Simulation summary

1. Cmcm BaPdS2(010) on P4/nmm NdOBr(001): r2SCAN+rVV10 work of separation 0.26 J/m², shortest distance across 3.48 Å, interface dipole -0.12 eV
2. crystalline V3ScN4 on amorphous Al2O3: DFT-r2SCAN (remark: a learned potential made the glass) work function of the parted electrode 2.925 eV, unrelaxed work of separation 1.319 J/m²